Computed values

crystal	symmetry	case	theory	remark	result	experiment
monoclinic BiCd$_2$Sr$_4$Sb$_3$	Cm, #8	-	MACE-MPA-0 (machine-learned potential)	-	volume per atom 34.2 Å³/atom	-
PtPd2Au	C2/m	(11-20) surface, 5.6 Å film	vdW-DF2	doubtful: it includes the strain energy of another functional's geometry	surface energy per unit area 1.15 J/m^2	-
monoclinic Sc$_2$NO(001)	C2/c, #15	11.1 Å slab	r2SCAN+D3(BJ)	-	density of states within about 0.2 eV of the Fermi energy 0.313 states/eV per atom	-
stannite SnHgCu$_2$Se$_4$	-	Be incorporated on the Sn sublattice (Be$_{\mathrm{Sn}}$), sublattice concentration 1/4	r2SCANh	-	calculated largest eigenvalue gap in the neighborhood of the Fermi level 0.303 eV; calculated HOMO-LUMO gap 0.000 eV	undoped SnHgCu2Se4 (stannite, I-42m): band gap 0.17 eV (300 K, direct)
cubic BiCu$_7$O$_{12}$	Im$\bar{3}$, #204	-	LDA	-	density of states within about 0.4 eV of the Fermi energy 0.472 states/eV per atom	-
cubic AgPdSc$_2$(110)	Fm$\bar{3}$m, #225	4.7 Å slab	vdW-DF3-opt2	-	density of states within about 0.2 eV of the Fermi energy 1.028 states/eV per atom	-
Ta$_2$BSe$_2$	-	Te incorporated on the Se sublattice (Te$_{\mathrm{Se}}$) in a sheet, sublattice concentration 1/14	PBEsol	-	density of states within about 0.4 eV of the Fermi energy 0.372 states/eV per atom	-
Ba3Zn3Ga	P-1	Zr substituting for Ba (7-fold site), 1 in 12	HSE06	doubtful: this method may have relaxed the cell to another structure than the given one	density of states within about 0.4 eV of the Fermi energy 0.670 states/eV per atom	-
monoclinic InSbS	C2/m, #12	-	mTASK	-	directionally averaged hole effective mass (harmonic mean) 0.673 m_e	-
hexagonal In$_3$NiRh$_2$Y$_3$	P$\bar{6}$2m, #189	-	LDA	-	density of states within about 0.2 eV of the Fermi energy 0.631 states/eV per atom	-
monoclinic Zn$_3$MgSSe$_3$	Cm, #8	neutral Mg vacancy defect (Vac$_{\mathrm{Mg}}$), relative to the pure elements, supercell of 32 atoms	TM	doubtful: it includes the strain energy of another functional's geometry	defect formation enthalpy ΔH$_f$ 4.89 eV	-
tetragonal GaCd$_2$CuS$_4$	I$\bar{4}$2m, #121	-	HSE06	-	directionally averaged hole effective mass (harmonic mean) 0.776 m_e	-
tetragonal Pt$_5$Ir$_4$(100)	I4/mmm, #139	16.5 Å slab	HSE03	-	calculated E$_{gap}$ 0.00 eV	-
rhombohedral ordered Zr$_{0.5}$Ti$_{0.5}$As(11$\bar{2}$0)	R3m, #160	7.3 Å slab	r2SCAN	-	workfunction 4.16 eV	-
monoclinic CrAgSrSe$_3$	P2$_1$/m, #11	neutral Sr vacancy defect (Vac$_{\mathrm{Sr}}$), 24-atom supercell	r2SCAN	-	average displacement of first-nearest-neighbor atoms away from the defect site 0.007 Å; maximum atomic displacement in the host lattice 0.222 Å	-
Pt3Al	I4/mcm	Ti substituting for Al, 1 in 8	r2SCAN	-	density of states within about 0.4 eV of the Fermi energy 0.500 states/eV per atom	-